Formula & Symmetry & System & Method & Surface formation energy [J/m^2] \\
\hline
hexagonal BaSnGe$_{3}$O$_{9}$ & No. 188 & (11-22)-oriented surface & r2SCAN & 1.09 \\